{"compound": "monoclinic ZrO₂", "system": "nitrogen substituting for oxygen complexed with the hydrogen interstitial (N_O–Hᵢ), q = 0, 3-fold coordinated O site, host O–Zr bond lengths 2.05–2.16 Å", "method": "r2SCAN meta-GGA", "Q_Zr (Bader, single atom at r = 2.2 Å from the defect centre) [e]": 2.62, "Q_Zr (Bader, single atom at r = 2.3 Å from the defect centre) [e]": 2.63, "Q_Zr (Bader, single atom at r = 2.4 Å from the defect centre) [e]": 2.62, "Q_O (Bader, single atom at r = 2.4 Å from the defect centre) [e]": -1.31, "average Bader charge of 2 O atoms 2.6 Å from the defect center [e]": -1.36, "average Bader charge of 2 O atoms 2.7 Å from the defect center [e]": -1.30}